DFT results

CsAuO in I4/mmm by DD-r²SCANH with spin-orbit coupling → DD-r²SCANH Eg(min. direct) − Eg(fundamental) 0.00 eV